{"formula": "monoclinic zirconia", "sg": "P2_1/c", "case": "Ga on the Zr site adjacent to Nb on the Zr site (Ga_Zr–Nb_Zr), charge +1, spin 1/2, about C1 symmetry, nucleus: Ga with 6 O at 1.91 to 2.15 Å, part of the defect, 2.15 Å from the atom with the most spin", "xc": "HSE06", "remark": "a lower, rearranged state exists; the isotropic part lacks core polarization", "principal ⁶⁹Ga hyperfine value (smallest in size) [MHz]": -42.0, "principal ⁶⁹Ga hyperfine value (middle in size) [MHz]": -42.7, "principal ⁶⁹Ga hyperfine value (largest in size) [MHz]": -44.6}
{"formula": "AlCpCl adsorbed on Al/Cu-terminated θ-CuAl2(101)", "xc": "r²SCAN+rVV10//rev-vdW-DF2", "remark": "the same calculation in rev-vdW-DF2 missed its lab check", "formation energy (against Al(s), CH4(g), HCl(g) and H2(g)) [eV]": 4.18}
{"formula": "initially bare amorphous HfO2 surface with O replaced by 2 F (10.0 per nm²)", "case": "recoil ejection of HfF from the surface, 21.07 eV recoil along the outward surface normal applied to HfF as a unit, bridging ligands included, 5 Hf-O, 2 Hf-F and 1 F-Hf surface bonds, Hf 3.97 Å beneath the topmost atom, 1.19 nm² supercell, T = 0 K, single MD trajectory", "xc": "r²SCAN molecular dynamics", "remark": "may be off, as the trajectory didn't conserve energy well; a learned potential made the glass", "angle of its flight from the normal (as the HfF2O comes clear) [degrees]": 46, "kinetic energy of its lateral motion (as the HfF2O comes clear) [eV]": 0.95, "kinetic energy of its rotation and vibration (as the HfF2O comes clear) [eV]": 1.04, "kinetic energy of the slab (as the HfF2O comes clear) [eV]": 4.22, "largest displacement in the slab (as the HfF2O comes clear) [Å]": 2.35}
{"formula": "the aqueous oxidation of the Si-H bond of SiH(SiH3)2-H (a cluster model of silicon) by H2O2", "case": "4 further explicit waters, etchant at 1 mol/L, an alternative to the lowest path found, one-step oxidation", "xc": "r²SCAN-D4/SMD//B3LYP-D4", "remark": "this method missed its lab check", "Gibbs energy barrier at 25 °C (largest rise from the reactants or any minimum reached first) [kJ/mol]": 101.4}
{"formula": "layered hexagonal (held flat) Al0.75Sc0.25N with Zn on 8.33% of the cation sites and Zr on 8.33% of the cation sites", "case": "stress-free, one quasi-random Al28Sc12Zr4Zn4N48 cell", "xc": "HSE06 on r²SCAN+rVV10 geometries", "remark": "this method missed its lab check", "calculated band gap (counting any defect levels) [eV]": 2.4}
{"formula": "fluorinated (111) face of bixbyite-structured Y2O3 carrying 3.1 bridging fluorine atoms per square nanometer", "case": "C atom (in C3H9Si; bonded to 3 H and Si; C-Si 1.87 Å; one of 2 alike) of reacted SiMe3Cl (split into C3H9Si (on O) and Cl (on Y)), surface concentration Γ = 0.52 nm⁻²", "xc": "PBEsol ΔSCF on r²SCAN+rVV10 geometries", "remark": "not checked against measurements; other products may be lower", "core-level C 1s binding-energy shift (relative to C bonded to 3 H and Si in gaseous SiMe3Cl) [eV]": -0.79}
{"formula": "alpha-alumina", "case": "Si on the Al site adjacent to Zr on the Al site (Si_Al–Zr_Al), charge -1, spin 1/2, about C1 symmetry, nucleus: O with 4 Al at 1.88 to 1.97 Å, 3.42 Å from the atom with the most spin", "xc": "r²SCAN on HSE06 geometries", "remark": "this charge is never the stable one", "quadrupole coupling eQVzz/h of ¹⁷O [MHz]": 2.17, "net spin on the atom (in its Voronoi cell) [electrons]": 0.025}
{"formula": "silicon (100)-(2×1) with a single hydrogen on each dimer atom", "case": "etch step (*Si)2(*SiH)SiCl + Cl(g) → (*Si)(*SiH)SiCl2 + *Si• (Cl• breaking the Si-Si back bond), 1.18 nm^2 surface supercell", "xc": "r²SCAN+rVV10", "length of the new Si-Cl bond in the product [Å]": 2.10}
{"formula": "wurtzite AlN", "sg": "P63mc", "case": "B on Al's site next to Sc on Al's site, charge +1, spin 1/2, about Cs symmetry, nucleus: N with 1 B at 1.48 Å, 2 Al at 1.93 Å and 1 Sc at 2.12 Å, 3.25 Å from the atom with the most spin", "xc": "PBEsol on HSE06 geometries", "isotropic ¹⁴N hyperfine coupling a [MHz]": 1.02, "axial ¹⁴N hyperfine coupling b (A∥ = a + 2b) [MHz]": 1.56, "quadrupole coupling eQVzz/h of ¹⁴N [MHz]": 0.92, "net spin on the atom (in its Voronoi cell) [electrons]": 0.028}
{"formula": "dizirconium silicide (Zr2Si)", "sg": "I4/mcm", "case": "site-exchange disorder, S_LRO = 0.74, versus 1 for the ordered crystal and 0 for random site occupancy", "xc": "LDA on PBEsol geometries", "density of states at the Fermi level [states/(eV atom)]": 0.68, "energy above the perfect crystal [eV/atom]": 0.233}
{"formula": "pristine Ir(111) slab", "case": "gain peak (mostly the bend of CH bonded to two C and Ir) in the infrared difference spectrum (after less before, reacting groups only, field normal to the surface, 20 cm-1 line width) of the step Pt(MeCp)Me3 → Pt(MeCp)Me2* + Me*, supercell cross-section 1.0 nm²", "xc": "r²SCAN+rVV10", "remark": "not checked against measurements; other bonds also changed, which the equation doesn't show; the product may have lower forms", "infrared intensity gained (per cell, as that of one line of the same height) [km/mol]": 1.3}
{"formula": "GaSb(110) surface without adsorbates", "case": "neutral Bi atom on Sb's site, periodic surface cell, 1.58 nm²", "xc": "r²SCAN+rVV10", "remark": "this method missed its lab check", "segregation energy from the sixth atomic layer to the top atomic layer (negative if favourable) [eV]": -0.30, "segregation energy from the sixth atomic layer to the second atomic layer (negative if favourable) [eV]": -0.03, "segregation energy from the sixth atomic layer to the third atomic layer (negative if favourable) [eV]": -0.03, "segregation energy from the sixth atomic layer to the fourth atomic layer (negative if favourable) [eV]": -0.01}
{"formula": "monoclinic (P21/c) HfO2 with Ga on 9.38% of the cation sites and V on 9.38% of the cation sites", "case": "stress-free, one quasi-random Hf26Ga3V3O64 cell", "xc": "PBEsol", "remark": "not checked against measurements", "energy relative to the polar Pca21 phase [meV per formula unit]": -50.0}
{"formula": "rutile tin dioxide", "case": "Y on the Sn site (Y_Sn), charge +1, spin 1, about C2v symmetry, nucleus: Sn with 6 O at 2.04 to 2.09 Å, 3.66 Å from the atom with the most spin, mean of 4 alike", "xc": "PBEsol on HSE06 geometries", "remark": "not a gapped ground state in this method", "net spin on the atom (in its Voronoi cell) [electrons]": -0.001}
{"formula": "one Ru atom on a substrate-free 1T-SnS2 single layer with an isolated S vacancy in the upper atomic plane of S", "xc": "HSE06+rVV10 on r²SCAN+rVV10 geometries", "remark": "not checked against measurements; a lower state that displaces an atom of the sheet isn't counted", "barrier to pass through the sheet from its deepest site [eV]": 2.66}
{"formula": "H_i in a-In-W-O (In:W = 14:1)", "case": "mean over samples", "xc": "HSE06 + transition-state theory with r²SCAN prefactors", "remark": "a learned potential made the glass; the activation energy is too high, to judge by measurements on In-Ga-Zn oxides", "log10 of the defect's diffusivity in cm²/s (at 100 °C, Fermi level at the conduction band minimum, with trapping at charge -1)": -18.2, "log10 of the defect's diffusivity in cm²/s (at 200 °C, Fermi level at the conduction band minimum, with trapping at charge -1)": -14.7, "log10 of the defect's diffusivity in cm²/s (at 300 °C, Fermi level at the conduction band minimum, with trapping at charge -1)": -12.4, "log10 of the defect's diffusivity in cm²/s (at 400 °C, Fermi level at the conduction band minimum, with trapping at charge -1)": -10.8}
{"formula": "rutile GeO2", "sg": "P42/mnm", "case": "Fe on Ge's site, charge -1, spin 5/2, about D2h symmetry, nucleus: Ge with 6 O at 1.84 to 1.93 Å, 2.87 Å from the atom with the most spin, mean of 2 alike", "xc": "HSE06", "quadrupole coupling eQVzz/h of ⁷³Ge [MHz]": -25.0, "field-gradient asymmetry η": 0.36, "net spin on the atom (in its Voronoi cell) [electrons]": 0.003, "net s spin on the atom (in its PAW sphere) [electrons]": 0.001, "net p spin on the atom (in its PAW sphere) [electrons]": 0.002}
{"formula": "In substituting for one Si atom in the top layer of Si/Ti-terminated Ti5Si3(0001)", "case": "off-site relaxation of In", "xc": "r²SCAN+rVV10 on rescaled rev-vdW-DF2 geometries", "remark": "the same calculation in rev-vdW-DF2 missed its lab check on pure metals; the slab may have a lower magnetic state", "substitution energy (In taken from gaseous InH3 minus 3/2 H2, Si returned to solid Si) [eV]": -0.90}
{"formula": "pristine molybdenum (110) substrate", "case": "C atom (in C10H24N3W; bonded to N and 3 C; one of 2 alike) of reacted W(NtBu)2(NMe2)2 (split into C10H24N3W (on Mo) and C2H6N (on Mo)), surface concentration Γ = 0.65 nm⁻²", "xc": "PBEsol ΔSCF on r²SCAN+rVV10 geometries", "remark": "its lab check passed, but had no case like this; other products may be lower", "core-level C 1s binding energy (from the Fermi level, calibrated to one measured line) [eV]": 286.18}
{"formula": "C", "sg": "Fd-3m", "case": "Ni on C's site, charge +1, spin 1/2, about C2v symmetry, nucleus: C with 3 C at 1.51 to 1.52 Å and 1 Ni at 1.78 Å, 1.78 Å from the atom with the most spin, mean of 2 alike", "xc": "HSE06", "isotropic ¹³C hyperfine coupling a [MHz]": -7.33, "axial ¹³C hyperfine coupling b (A∥ = a + 2b) [MHz]": -1.61, "net spin on the atom (in its Voronoi cell) [electrons]": -0.010, "net s spin on the atom (in its PAW sphere) [electrons]": -0.001, "net p spin on the atom (in its PAW sphere) [electrons]": -0.011}
{"formula": "single Au atom adsorbed on Al(111) at a biaxial strain of −1.5%", "xc": "r²SCAN+rVV10", "distance to the nearest Al atom (at its lowest site) [Å]": 2.49, "height above the clean surface's outermost atom (at its lowest site) [Å]": 1.81, "magnitude of its Hirshfeld spin moment (at its lowest site) [μB]": 0.00, "energy in the hcp hollow less that in the fcc hollow [eV]": 0.036}
{"formula": "the reaction Ta((CH3)3CN)(N(CH3)2)3(NH3)* → Ta((CH3)3CN)(HN(CH3)2)(N(CH3)2)2(NH2)* on N-terminated ε-TaN(10-11)", "xc": "rev-vdW-DF2", "remark": "this method missed its lab check; a pose with a barely broken bond is lower; further bonds break past the saddle", "activation barrier from the adsorbed reactant [eV]": 0.99}
{"formula": "amorphous InGaZnO4 of low density (4.75 g/cm³)", "case": "mean spectrum of 8 random O atoms, defect-free, quenched sample 6, 1 eV broadening, energy scale calibrated to ZnO's measured peak", "xc": "r²SCAN with half a core hole", "remark": "not checked against measurements; a learned potential made the glass", "peak cross-section of the O K-edge absorption (1st of 2 peaks) [Mb]": 0.90, "peak cross-section of the O K-edge absorption (2nd of 2 peaks) [Mb]": 0.90}
{"formula": "gas-phase dissociative electron attachment e⁻ + Mg(EtCp)(OH) → Mg(EtCp)⁻ + OH", "xc": "ωB97M-V//ωB97X-D3(BJ)", "remark": "not checked against measurements", "thermochemical threshold energy at 0 K [eV]": 3.60}